Computed values

crystal	space group	method	G-modulus [GPa]	Young's modulus [GPa]
TiW31	Fm-3m	r²SCAN	157	404